wurtzite ZnO (P63mc), Ag on Zn's site next to Na on Zn's site, charge 0, spin 1, about Cs symmetry, nucleus: Zn with 4 O at 1.95 to 2.02 Å, 3.25 Å from the atom with the most spin, mean of 2 alike / PBEsol on HSE06 geometries / quadrupole coupling eQVzz/h of ⁶⁷Zn 10.0 MHz / net spin on the atom (in its Voronoi cell) 0.010 electrons